Simulation summary

crystal, space group, case, functional, remark, result
gaseous Ru(NH2)⁻, -, "triplet, anion of: amidoruthenium", r2SCAN-D4//ωB97X-D3(BJ), a ground state's spin is unsure, E_elec(S = 2) − E_elec(S = 1) 0.06 eV
antipolar orthorhombic (Pbca) ZrO2 with Ba on 3.12% of the cation sites and compensating vacancies on 1.56% of the O sites, -, "clamped to the polar phase's (111) plane at -2% biaxial strain, in its own lowest orientation, one quasi-random Zr31BaO63 cell", HSE06 on r2SCAN+rVV10 geometries, not checked against measurements, "energy difference from the polar Pca2_1 film, E − E_film(Pca2_1) -21.6 meV per formula unit"
formation of the SiH3SiH⁺/H⁻ ion pair in electron collisions with free Si2H5 molecules, -, -, B2GP-PLYP-D3(BJ)//ωB97X-D3(BJ), not checked against measurements, thermochemical reaction threshold ΔE(0 K) 10.65 eV
gaseous RuH(SiHCl2)(tmm)(CO)2, -, tmm: trimethylenemethane, ωB97X-D3(BJ), "a species has a lower, rearranged form", dipole moment 3.88 D
pristine Ru(0001), -, "reaction [C6H17N2Si]* + HfCl4 → Cl* + [C6H17N2Si]HfCl3* at a full inhibitor layer of bis(dimethylamino)dimethylsilane (bound by SiMe2(NMe2)2 → SiC6H17N2* + ½ H2; 1.9 per nm²), 1.57 nm² cell", rev-vdW-DF2//r2SCAN+rVV10, "not checked against measurements; from a constrained structure, not a true saddle; the constraint may raise the top", TS energy relative to separated reactants 0.41 eV; ΔE‡ (from the adsorbed state) 1.04 eV
Cu, "Fm-3m, No. 225", "free-standing wire, 1.15 nm across and running along [110],, 23 atoms per repeat", RPBE on rescaled r2SCAN geometries, not checked against measurements, energy ΔE above the bulk crystalline phase (T = 0 K) 0.324 eV atom⁻¹; (E − E_bulk)/A at 0 K (A the nominal surface area) 1.24 J m-2
amorphous InGaZnO4 (cooled at 3 K/ps), -, "O atom (bonded to 2 Ga and 1 Zn; 3.72 Å from the defect) at an O vacancy holding one H (charge -1; as H on metal; the missing O was bonded to 1 In, 1 Ga and 1 Zn; nearest metals In at 1.7 Å, Ga at 1.8 Å, Zn at 2.1 Å, Zn at 2.8 Å and Ga at 3.1 Å)", LAK on r2SCAN geometries, "such values missed their lab check; a learned potential made the glass; metals trap two of the electrons, and in HSE06 such forms are almost never as stable as charge +1", NQCC C_Q for ¹⁷O 4.27 MHz
gold interstitial in amorphous Ta75Si25, -, "relaxed from the largest voids, mean over sites", DFT-r2SCAN, a learned potential made the glass, "Bader partial charge of gold at rest, not at the saddle point -1.60 e; VB(Au), relaxed site 20.9 Å3; local magnetic moment of Au in the relaxed position 0.0 μB; nearest-neighbor distance of Au in the relaxed structure 2.46 Å"
gas-phase reaction Ga(NH2) → Ga + NH2, -, -, a collision-limit estimate on r2SCAN-D4//PBE0-D3(BJ), not checked against measurements, upper limit of log10 k∞ (k∞ in s⁻¹) at 200 °C -22.6; upper limit of log10 k∞ (k∞ in s⁻¹) at 300 °C -15.9; upper limit of log10 k∞ (k∞ in s⁻¹) at 400 °C -11.2
SiBr3N(CH3)2 adsorbed on Si-terminated C49-TiSi2(021) (axes a < c < b), -, -, rev-vdW-DF2, this method missed its lab check on binding energies, Gibbs free energy change on adsorption (harmonic) at 200 °C and 10 Pa 0.70 eV; Gibbs free energy change on adsorption (harmonic) at 300 °C and 10 Pa 0.99 eV; Gibbs free energy change on adsorption (harmonic) at 400 °C and 10 Pa 1.27 eV
alpha-Al2O3, -, "iron on the aluminum site, charge 0, spin 5/2, about C3 symmetry, nucleus: Al with 6 O at 1.84 to 1.97 Å, 3.22 Å from the atom with the most spin, mean of 3 alike", DFT-HSE06, the isotropic part lacks core polarization, isotropic hyperfine parameter a for ²⁷Al 0.87 MHz; b(²⁷Al) = (A∥ − A_iso)/2 0.63 MHz
a free-standing (111) film of 5 cation layers cut from monoclinic (P21/c) Hf0.5Zr0.5O2, -, "Hf and Zr in alternate planes, with 3 HCl taken up on each face per 49 Å² cell", r2SCAN+rVV10, not checked against measurements; sensitive to the arrangement of H, mean Bader charge of the cations in cation layer 1 from the higher-vacuum-level face 2.64 e; mean Bader charge of the cations in cation layer 2 from the higher-vacuum-level face 2.66 e; mean Bader charge of the cations in cation layer 3 from the higher-vacuum-level face 2.66 e; mean Bader charge of the cations in cation layer 4 from the higher-vacuum-level face 2.66 e; mean Bader charge of the cations in cation layer 5 from the higher-vacuum-level face 2.64 e
a-Ga-Zn-O (cation ratio Ga:Zn = 1:2), -, "Zn atom (bonded to 4 O; 3.72 Å from the defect) at an O vacancy (charge +2; the missing O was bonded to 4 Zn; nearest metals Zn at 2.2 Å, Zn at 2.6 Å, Zn at 3.0 Å, Ga at 3.1 Å and Zn at 3.2 Å)", LAK on r2SCAN geometries, such values missed their lab check; a learned potential made the glass, ⁶⁷Zn quadrupolar coupling constant C_Q 15.3 MHz
amorphous In-Ga-Zn-O (In:Ga:Zn = 2:1:1), -, "O atom (bonded to 2 In and 2 Ga; to 1 In and 2 Ga without the defect; 3.03 Å from the defect) at interstitial H (charge -1; as a hydroxyl; nearest metals Ga at 2.5 Å, Ga at 2.6 Å, In at 2.8 Å, Ga at 3.1 Å and Ga at 3.1 Å)", DFT-r2SCAN, "such values missed their lab check; a learned potential made the glass; it may ionize in a larger cell; metals trap two of the electrons, and in HSE06 such forms are almost never as stable as charge +1; includes a lasting rearrangement of the glass", NQCC C_Q for ¹⁷O 3.39 MHz; quadrupolar asymmetry parameter ηQ 0.70
aqueous-phase [In(H3SiO4)2(H2O)4]+, -, "octahedral, singlet, ligand bound by 2 O, protonated at O ×6; ligand, in any protonation state: silicate", ωB97M-V/SMD//B3LYP-D4 with no outer waters, -, HOMO energy -11.082 eV; energy of the lowest unoccupied molecular orbital (which may be diffuse) 0.101 eV; continuum solvation free energy ΔG_solv -453.5 kJ/mol; dipole moment about the center of mass 20.44 D
first transition state in the aqueous cleavage of the Si-O bond of Si(CH3)(OH)2-OSiH3 (a cluster model of a low-k organosilicate) by NH2O⁻, -, "3 further explicit waters, etchant at 1 mol/L, associative path; at this point: Si-O forms", B3LYP-D4/C-PCM, -, Si–O_LG distance (LG: leaving group) 1.710 Å; imaginary frequency (absolute value) 112 cm^-1; Si···O distance for the bond being formed 2.252 Å; entering group–reaction centre–leaving group angle 176 degrees
otherwise H-terminated Si(001)-(2×1), -, "reaction Si2H6(g) → SiH3* + SiH3* (dissociative adsorption) at neighbouring atoms of two dimers in one row (bare Si and bare Si), 2.36 nm² cell", r2SCAN+rVV10, -, "Si-Si distance at the transition state (a bond that the reaction forms, shorter of two) 2.89 Å; Si-Si distance at the transition state (a bond that the reaction forms, longer of two) 3.04 Å; TS bond length of the Si–Si bond that is cleaved 2.38 Å; lower bound on ν‡ (imaginary mode, absolute value) 246 cm^-1"
isolated Cl atom on suspended monolayer h-BN with one B monovacancy, -, -, transition-state theory on RPBE-D3(0) on r2SCAN+rVV10 geometries, "not checked against measurements; rough, by a factor of ten or more; no tunnelling", "common logarithm of the rate per second of passage over the barrier through the sheet, from where it lands, at 25 °C -23.7; common logarithm of the rate per second of passage over the barrier through the sheet, from where it lands, at 400 °C -3.7"
reaction TaCp(CO)3* → TaCp(CO)2* + CO* on Si-terminated TaSi2(10-12), -, -, harmonic transition-state theory on rev-vdW-DF2, "this method missed its lab check on barriers; the surface itself rearranges; the barrier may be far too high, as the path may not begin at the reactant's lowest pose; an earlier saddle may be higher", "base-10 logarithm of the forward reaction rate constant in s⁻¹ at 200 °C 4.1; base-10 logarithm of the forward reaction rate constant in s⁻¹ at 300 °C 5.8; base-10 logarithm of the forward reaction rate constant in s⁻¹ at 400 °C 6.9; log10 of the reverse rate coefficient in s⁻¹ per surface site at 300 °C, for unit coverages of the reacting species 0.3"
Zr2Ni3Si4, "Cmce, No. 64", "r2SCAN structure, axes a < c < b", DFT-r2SCAN, -, "(ρ₀λ)_a, constant mean free path 14.9 ×10⁻¹⁶ Ω m²; b-axis ρ₀λ figure of merit in the constant-mean-free-path approximation 37.2 ×10⁻¹⁶ Ω m²; ρ₀λ product along c (constant mean free path approximation) 19.6 ×10⁻¹⁶ Ω m²; ρλ product (constant mean free path, from the direction-averaged conductivity) 20.7 ×10⁻¹⁶ Ω m²"
pristine Mo(110) surface, -, "etch step CHF3(g) → CHF2 (on 3 Mo) + F (on 3 Mo) (CHF3 breaking its C-F bond), 1.12 nm² cell", r2SCAN+rVV10, not checked against measurements, "ΔE‡ relative to the adsorbed state 0.96 eV; TS energy relative to separated reactants 0.70 eV; transition-state energy relative to the final state, ETS − EFS 2.78 eV; overall barrier (largest rise from any state to a later one) 0.96 eV"
reaction Rh(acac)* + H* → Rh* + Hacac* on Rh(211), -, "Hacac: acetylacetone (enol), acac: acetylacetonate", RPBE//rev-vdW-DF2, "the saddle is only one stage's, and another may be higher; DFT didn't follow the whole path", activation energy relative to the separately adsorbed reactants 1.08 eV
amorphous In-Ga-Zn oxide (In:Ga:Zn = 5:1:6), -, "Zn atom (bonded to 4 O at 1.90 to 2.04 Å) (the lower in coupling of 2 such), defect-free, quenched sample 4", r2SCAN with semicore states, such values missed their lab check; a learned potential made the glass, ⁶⁷Zn quadrupolar coupling constant C_Q -21.4 MHz
the gas-phase reaction CoCp(C2H4)2 + H2 → CoH(C2H4)2 + CpH, -, -, ωB97M(2)//PBE0-D3(BJ), not checked against measurements; the saddle lies below the separated products; far from the other functionals; the products need a change of spin; oxidative addition wasn't searched, "Δ‡H (one step, 298 K, from separated reactants) 300.7 kJ/mol"
wurtzite AlN, -, "silver on the aluminum site, charge -2, no free-carrier scattering, 1e20 defects/cm³, averaged over directions", HSE06 (partly with r2SCAN force constants) + T-matrix and Boltzmann transport, "the same calculation in r2SCAN missed its lab check on dopants that give free carriers; the defect's scattering is probably a little low; from a small supercell, whose images affect the defect strongly", lattice thermal conductivity κL at 200 K 153 W/m-K; lattice thermal conductivity κL at 400 K 97.4 W/m-K; lattice thermal conductivity κL at 600 K 72.5 W/m-K
the gas-phase dissociative electron attachment e⁻ + VO2F → VOF⁻ + O, -, -, B2GP-PLYP-D3(BJ)//ωB97X-D3(BJ), not checked against measurements, thermochemical reaction threshold ΔE(0 K) 4.70 eV
amorphous HfO2 with 6.7 OH per nm², -, "reaction O-H* + Hf(NMe2)4 → O-Hf(NMe2)3* + HNMe2 (Hf(NMe2)4 = tetrakis(dimethylamido)hafnium) at a full inhibitor layer of hexanethiol (bound by HexSH + OH* → C6H13S* + H2O; 4.2 per nm²), 1.19 nm² cell, gas at 10 Pa", transition-state theory on rev-vdW-DF2//r2SCAN+rVV10, "not checked against measurements; a higher saddle may lie on the way; from a constrained structure, not a true saddle; one patch of a glass that a learned potential made; the top may be a constrained point on the way into the layer; with estimated vibrations", "common logarithm of the net per-site reaction rate in s⁻¹ at 150 °C, competition from other reactions ignored -39.8; common logarithm of the net per-site reaction rate in s⁻¹ at 250 °C, competition from other reactions ignored -33.7; common logarithm of the net per-site reaction rate in s⁻¹ at 350 °C, competition from other reactions ignored -29.6"
H solute at the 52.2° asymmetric Σ75 (3 -4 0)/(2 -11 10) boundary in RuAl (CsCl structure), -, "lowest arrangement found, 3.0 solute atoms per nm²", PBEsol + Landauer transport, the same calculation in r2SCAN missed its lab check on pure metals' clean boundaries; a lower structure may exist, "RA_doped − RA_clean 0.091 fΩ m²; resistance–area product (RA) 1.37 fΩ m²; average probability that an electron coming from the (3 -4 0) grain is reflected 65.1 %; average probability that an electron coming from the (2 -11 10) grain is reflected 65.2 %; area-normalised Landauer conductance, G/A 0.4754 ×10¹⁵ S/m²"
Gd-doped wurtzite GaN with Gd on 16.7% of cation sites, -, "(0001) film at -2% biaxial strain, one quasi-random Ga40Gd8N48 cell", DFT-r2SCAN, not checked against measurements, longitudinal wave velocity along the c axis at constant electric displacement 6.92 km s⁻¹
a-SiO2 slab with 4.1 surface OH per nm², -, "pyrrole adsorbed, 1.45 nm² cell, gas at 10 Pa", transition-state theory on r2SCAN+rVV10, not checked against measurements; one patch of a glass that a learned potential made; the reference surface relaxed to a lower form; the slab has a lower form, "base-10 logarithm of the equilibrium fractional coverage of the intact adsorbate at 250 °C, without reactions -4.2"
clean Cu(111) vs. SiOCH modelled as methylated a-SiO2 with 2.8 Si-CH3/nm² and 1.4 OH/nm², -, "initial uptake of tricarbonyl(2,3-dimethylbutadiene)ruthenium after the inhibitor acetic acid (100 Pa; a layer with a one-molecule gap in each cell wherever it stays, which leaves SiOCH with none), precursor at 10 Pa", transition-state theory on rev-vdW-DF2//r2SCAN+rVV10 (no better than guessing on published processes), "this method missed its lab check on sticking probabilities; first steps on ideal surfaces, not a film's selectivity; one patch of a glass that a learned potential made; the slab may have a lower form; this approach missed its lab check on selectivity; uptake on Cu(111) is rough; uptake on SiOCH may be too low", decadic logarithm of the uptake rate ratio r(Cu(111))/r(SiOCH) at 150 °C -12.8
H adatom on free-standing phosphorene, -, -, DFT-HSE06, "such sites, shapes and spins missed their lab check", "total magnetic moment (spin only) in charge state +1 0.0 μB; distance from H to the nearest P atom, charge state q = +1 1.41 Å; elevation of the hydrogen atom above the sheet's outer plane of atoms with charge +1 0.93 Å; Bader (QTAIM) charge of the H atom, q = +1 -0.44 e; total magnetic moment (spin only) in charge state 0 1 μB; distance from H to the nearest P atom, charge state q = 0 1.43 Å"